With r²SCAN + transition-state theory with a kT/h prefactor, we obtain for silicon dangling bond with two Si neighbors and one O neighbor, near the interface between Si(001) and Al$_{2}$O$_{3}$ (0.6 Å into the Si from interface 1, the upper (001) face of Si against Al2O3, total charge 0, reaction: Si• + NH3 → Si-NH2 + H) (remark: one path at one site in one model; the bonds that change differ from those named; the released atom ends up bonded, not free; not checked against measurements) a log10 k_−1 (k_−1 in s⁻¹, reverse step, ZPE-corrected) at 125 °C of 10.5 and a log10 k_−1 (k_−1 in s⁻¹, reverse step, ZPE-corrected) at 400 °C of 11.7.

With r²SCAN, we obtain for substitutional F at the O site in a-InGaZnO with In:Ga:Zn = 2:1:1 (at an O position whose bonds measured 1.83 and 1.84 Å to Ga and 2.03 Å to Zn before the defect was introduced) (remark: a learned potential made the glass; not checked against measurements; one site in one model; includes a lasting rearrangement of the glass) a trap depth E$_{c}$ − E$_{t}$ (-1/+1) of -1.00 eV.

With r²SCAN-D4 on a saddle from the learned potential OrbMol-v2, we obtain for the gas-phase protolysis Ru(CH3)Cp(CO)2 + HCl → RuCpCl(CO)2 + CH4 (remark: not checked against measurements; DFT didn't confirm this saddle) a transition-state energy without ZPE or thermal corrections vs. the free reactants (singlet route, step 2 of 2) of 65.4 kJ mol⁻¹.

With rev-vdW-DF2//PBE0-D3(BJ), we obtain for the gas-phase reaction SiF2(CH3)2 → SiF2CH2 + CH4 (remark: not checked against measurements) a molar reaction enthalpy at 298 K of 265.7 kJ mol⁻¹.

With PBE0-D3(BJ), we obtain for the gas-phase reaction TiCl3(NHEt) → TiCl3(NH2) + C2H4 (remark: not checked against measurements) an enthalpy of activation at 298 K (one step) of 295.2 kJ mol⁻¹ and an activation entropy ΔS‡ at T = 298 K and p = 1 bar for a single step of 3 J/(mol K).

With ωB97M-V//ωB97X-D3(BJ), we obtain for gaseous HfCl(NMe2) (name: chloro(dimethylamido)hafnium) (remark: not checked against measurements) a vertical detachment energy of the anion of 0.73 eV.

Calculations on a free-standing (111) film of 3 cation layers cut from polar orthorhombic (Pca21) ZrO2 (polar axis c, with 1 × (F⁻ added on the positive face and O replaced by F on the negative face) per 46 Å² cell) with r²SCAN+rVV10 (remark: not checked against measurements) yield a fraction of the bulk polar displacement present at the slab centre, along the bulk polar direction of 102 %, an absolute in-plane polar displacement of the cations with respect to the anions at mid-film of 0.227 Å and a mid-slab polar offset of cations from anions in the direction of the positive surface of 0.187 Å.

With HISS, we obtain for W_Ga-F complex near the a-Al$_{2}$O$_{3}$/a-InGaZnO$_{4}$ interface (in the amorphous InGaZnO$_{4}$, 6.7 Å away from interface 1) (remark: one site in one model; includes a wider rearrangement of the stack; not checked against measurements) a binding energy E$_{b}$ referenced to an isolated F atom, positive for a bound state, for the Fermi level at the valence band maximum of amorphous InGaZnO$_{4}$ of 0.74 eV, a detachment energy of fluorine as a free atom when the Fermi level lies at midgap of amorphous InGaZnO$_{4}$ of 2.52 eV and a dissociation energy for release of a free F atom, E$_{F}$ = E$_{CBM}$ of a-InGaZnO$_{4}$ of 4.30 eV.

Calculations on an In atom (bonded to 5 O at 2.10 to 2.26 Å) in reduced-density amorphous InGaZnO$_{4}$ (ρ = 4.75 g cm⁻³) (melt-quench model no. 1, without defects) with r²SCAN with semicore states (remark: such values missed their lab check, which had only other elements; a learned potential made the glass) yield a ¹¹⁵In quadrupole coupling C_Q (eQV_zz/h) of 273 MHz.

Calculations on TiN(111) with 1 ML NH on the next N sites and adsorbed HfF$_{4}$ (molecular adsorbate, areal density 1.08 nm⁻²) with r²SCAN+rVV10 (remark: an idealized termination) yield a net atoms-in-molecules (Bader) charge on the adsorbate of -0.25 e and a change in work function on adsorption (ΔΦ) of 2.95 eV.

With r²SCAN ΔSCF on r²SCAN+rVV10 geometries, we obtain for a C atom (bonded to 3 H and Si; one of 2 alike) of intact adsorbed SiMe2(NMe2)2 on HfO$_{2}$(-111) (monoclinic, clean surface) (coverage 0.76 × 10¹⁴ cm⁻²) (remark: its lab check passed, but had no case like this; at best metastable, as a reacted form is lower) an E$_{B}$(C 1s) (adsorbate-free surface E$_{vac}$ = 0, calibrated to one experimental line) of 289.56 eV.

Calculations on the aqueous oxidation of the Si-H bond of Si(NH2)3-H (a cluster model of hydrogen-rich nitride or polysilazane) by peracetic acid (stepwise oxidation mechanism, 3 additional explicit waters, etchant concentration 1 mol/L) with PBE0-D3(BJ)/SMD//B3LYP-D4 (remark: this method missed its lab check; the change with temperature is unreliable; probably overstates the barrier, as another protonated group would leave first) yield a log10 of the Eyring rate constant per bond (s⁻¹) at 80 °C and 1 M etchant of 7.5.

With GGA-PBEsol, we obtain for Gd-doped polar orthorhombic ZrO$_{2}$ (Pca2₁) with Gd on 6.25% of cation sites and charge-compensating vacancies on 1.56% of O sites ((001) film, in-plane biaxial strain -1%, a single quasi-random Zr$_{30}$Gd$_{2}$O$_{63}$ configuration, best (lowest) unconstrained path found for reversing P in 32 f.u.) (remark: not checked against measurements) a ferroelectric switching barrier of 18.7 meV per formula unit.

Calculations on HfCp(NMe2)3 adsorbed on Ge(100)-(2×1), with one Cl on each dimer atom (coverage 0.78 per nm², reacted: split into HfC9H17N2Cl (with Cl from the surface, unbound) and C2H6N (on Ge), 1 Hf-N bond opened) with rev-vdW-DF2//r²SCAN+rVV10 (remark: not checked against measurements; other products may be lower) yield an adsorption energy with surface reaction, referenced to the gas-phase molecule (exothermic negative) of -1.30 eV.

With RPBE//r²SCAN+rVV10, we obtain for the reaction Hf-O-H* + Zr(NMe2)4 → Hf-O-Zr(NMe2)3* + HNMe2 (next cycle's ligand exchange; following O-H* + HfCl4 → O-HfCl3* + HCl and then O-HfCl3* + H2O → O-HfCl2(OH)* + HCl and then O-HfCl2(OH)* + H2O → O-HfCl(OH)2* + HCl and then O-HfCl(OH)2* + H2O → O-Hf(OH)3* + HCl; the grafted Hf is bonded to one O and one OH of the surface) on OH-terminated α-cristobalite SiO$_{2}$(101), 4.9 single SiOH/nm² (in-plane supercell area 1.63 nm²) (remark: r2SCAN+rVV10 missed its lab check on barriers) an activation barrier relative to the adsorbed state of 0.13 eV, a relative energy of the transition state (zero = separated reactants) of 0.25 eV, a reverse barrier from the adsorbed products of 0.95 eV and an overall barrier height, largest energy difference between any state and a later, higher one, counting desorption of 0.29 eV.

Calculations on the initial uptake of MoCl5 after the inhibitor benzaldehyde (100 Pa; a layer with a one-molecule gap in each cell wherever it stays) on clean Mo(110) vs. a-Si$_{3}$N$_{4}$, σ(NH$_{2}$) = 4.3 nm⁻², σ(NH) = 4.3 nm⁻² (under 10 Pa of precursor) with transition-state theory on r²SCAN+rVV10 (no better than guessing on published processes) (remark: this method missed its lab check on sticking probabilities; first steps on ideal surfaces, not a film's selectivity; one patch of a glass that a learned potential made; the slab has a lower form; this approach missed its lab check on selectivity; uptake on Mo(110) may be too high; uptake on Si3N4 may be too high) yield a lg of the substrate-to-substrate uptake rate ratio, Mo(110) divided by Si$_{3}$N$_{4}$, T = 250 °C of 0.0, a lg of the substrate-to-substrate uptake rate ratio, Mo(110) divided by Si$_{3}$N$_{4}$, T = 400 °C of 0.1 and a lg of the substrate-to-substrate uptake rate ratio, Mo(110) divided by Si$_{3}$N$_{4}$, T = 550 °C of 0.5.

Calculations on bond scission in Mo(HCl)NCl2* to give MoNCl2* and HCl* on a β-Mo2N(001) slab terminated by Mo and N atoms with harmonic transition-state theory on RPBE//rev-vdW-DF2 yield a log10 k$_{b}$ (s⁻¹ per site, unit coverages) at 300 °C of 10.5.

With RPBE//rev-vdW-DF2, we obtain for SiHBr/MoSi$_{2}$(110) (tetragonal phase, Mo/Si-terminated) (remark: the same calculation in rev-vdW-DF2 missed its lab check; some starts fell apart, so it may be short-lived) an E$_{f}$ [SiH$_{4}$(g)/HBr(g)/H$_{2}$(g) reference] of -1.33 eV.

Calculations on GeH$_{4}$ on the bare AlN(10-10) surface (molecular adsorbate, areal density 1.08 nm⁻²) with r²SCAN+rVV10 (remark: at best metastable, as a reacted form is lower in r2SCAN+rVV10) yield a deformation energy of the substrate of 0.05 eV, an adsorbate preparation energy of 0.07 eV, an adsorbate-surface interaction energy relative to the deformed fragments of -0.69 eV, an E$_{c}$^nl contribution to E$_{ads}$ of -0.18 eV, an adsorption ΔZPE of 0.04 eV and a highest adsorbate harmonic frequency of 2221 cm^-1.

With r²SCAN ΔSCF, we obtain for an O atom (neighbours Ga at 1.98 Å (which has 4 O), Ga at 2.09 Å (4 O), In at 2.14 Å (6 O), In at 2.28 Å (5 O); 2.52 Å from the defect) at an O vacancy holding two H (charge 0; as two H on metals; the missing O was bonded to 1 In and 3 Ga; nearest metals Ga at 2.1 Å, Ga at 2.1 Å, In at 2.3 Å, Ga at 2.8 Å and In at 3.5 Å) in a-InGaO (In:Ga = 1:5) (remark: not checked against measurements; a learned potential made the glass) an E$_{B}$(O 1s) − ⟨E$_{B}$(O 1s, defect-free film)⟩ of -0.57 eV.

With DD-PBE0 on HSE06 geometries, we obtain for interstitial C in zinc-blende SiGe (F-43m) (an ordered alloy, charge -1, spin 1/2, about Cs symmetry, nucleus: Ge with 1 C at 1.88 Å and 2 Si at 2.32 Å, with the most spin) (remark: the isotropic part lacks core polarization) an isotropic ⁷³Ge hyperfine constant of -37.6 MHz and a ⁷³Ge dipolar hyperfine constant T (A∥ = a$_{iso}$ + 2T) of -19.2 MHz.

Calculations on HCOOH(ads) → CHOH(ads) + O(ads) on Ru(0001) at a CO precoverage of 5.9 nm⁻² (slab cell with a surface area of 1.02 nm²) with harmonic transition-state theory on RPBE//rev-vdW-DF2 (remark: an adsorbed state may be short-lived) yield a log10 k$_{b}$ (s⁻¹ per site, unit coverages) at 300 °C of 3.2.

With RPA@PBEsol//r²SCAN+rVV10, we obtain for Mo(CO)6 on an otherwise clean Mo(110) surface (adsorbed as the whole molecule, 0.89 per square nanometre) (remark: not checked against measurements; partly dissociated, with a bond stretched by over 18%) an adsorption energy, negative when adsorption is favourable of -4.19 eV.

With r²SCAN, we obtain for a freestanding 3.14 nm thick membrane with (100) surface orientation, made of cubic intermetallic IrAl (No. 221) (21 atomic layers, symmetric Al termination) (remark: magnetic here, unlike the bulk, perhaps spuriously) a DOS at E$_{F}$ of 0.194 states/(eV atom).

Calculations on one NO molecule on free-standing monolayer h-BN with a triangular nine-atom hole (six B and three N) whose 9 rim atoms each carry one H with RPBE-D3(0) on r²SCAN+rVV10 geometries (remark: r2SCAN+rVV10 missed its lab check on the few such cases measured; partly strain, at r2SCAN+rVV10's lattice constant; only a gas that has settled in a well meets a barrier) yield a permeation transition-state energy relative to the gas phase of -0.069 eV.

Calculations on an As dopant on an O site in α-Al$_{2}$O$_{3}$ (most stable configuration of each charge state) with r²SCAN (remark: the supercell may bias an open shell's anisotropy; not checked against measurements) yield a lowest principal elastic dipole moment at charge 0 (positive sign: defect expands the lattice) of 18.8 eV, a middle principal value of the elastic dipole tensor P$_{ij}$ at q = 0 (positive = expands the crystal) of 33.3 eV and a maximum eigenvalue of the elastic dipole tensor P$_{ij}$ for q = 0 (positive = expansive) of 42.8 eV.

With r²SCAN-D4/SMD//B3LYP-D4, we obtain for the aqueous cleavage of the Ge-O bond of Ge(OH)3-OGe(OH)3 (a cluster model of GeO2) by F⁻ (3 further explicit waters, etchant at 1 mol/L, associative path) (remark: this method missed its lab check) a largest free energy barrier at 25 °C measured from the reactants or any preceding minimum of 53.1 kJ mol⁻¹ and a log10 of the Eyring rate constant per bond (s⁻¹) at 25 °C and 1 M etchant of 3.5.

With harmonic transition-state theory on optB88-vdW//rev-vdW-DF2, we obtain for the reaction AlI3* → AlI2* + I* on Al/Rh-terminated RhAl(110) (remark: the same calculation in rev-vdW-DF2 missed its lab check on barriers; it probably has a faster way to split; no saddle, as the path falls straight to the products) a log10(k$_{f}$/s⁻¹) at 200 °C of 12.9, a log10(k$_{f}$/s⁻¹) at 300 °C of 12.8, a log10(k$_{f}$/s⁻¹) at 400 °C of 12.6 and a common logarithm of the reaction probability per molecule striking the surface from the gas at 300 °C of 0.0.

With r²SCAN, we obtain for an O atom (bonded to 3 Ga; 2.79 Å from the defect) at an O vacancy holding one H (charge +1; as H on metal; the missing O was bonded to 3 Ga; nearest metals Ga at 1.7 Å, Ga at 1.8 Å, Ga at 2.2 Å, Ga at 3.5 Å and Ga at 3.5 Å) in a-GaZnO (Ga:Zn = 5:1) (remark: such values missed their lab check; a learned potential made the glass) a C_Q(¹⁷O) of 4.89 MHz and a quadrupolar asymmetry parameter η$_{Q}$ of 0.27.

With optB88-vdW//rev-vdW-DF2, we obtain for SiHCl$_{2}$(ads) on PtSi(011) (b < a < c setting) with outermost Si layer (remark: the same calculation in rev-vdW-DF2 missed its lab check) an E$_{f}$ [HCl(g)/SiH$_{4}$(g)/H$_{2}$(g) reference] of -2.72 eV.

Calculations on L12 Al$_{3}$Li with r²SCAN (remark: not checked against measurements) yield a squared Drude plasma energy of 77.9 eV².

Calculations on the homogeneous gas-phase protolytic reaction between MoOCl$_{4}$ and CH$_{3}$OH producing MoO(CH$_{3}$O)Cl$_{3}$ and HCl with ωB97X-D3(BJ) yield an entropy change from separated reactants to the transition state on the singlet potential energy surface at 298 K and 1 bar of -161.1 J/(mol K) and a vibrational zero-point component of Δ‡H on the singlet PES referenced to the separated reactants of -8.2 kJ mol⁻¹.